At the RPBE ΔSCF on r2SCAN+rVV10 geometries level, a surface W atom (bonded to 10 W, and to 2 C of the adsorbate; 0.1 Å below the adsorbate-free surface's top heavy atom) beside intact adsorbed hexafluorobutadiene on bare W(110) slab (coverage 0.88 × 10¹⁴ cm⁻²) (remark: its lab check passed, but had no case like this; at best metastable, as a reacted form is lower) shows a core-level W 4f7/2 binding energy (from the Fermi level, calibrated to one measured line) of 30.80 eV and a core-level W 4f7/2 binding-energy shift (relative to the substrate's own line) of -0.59 eV.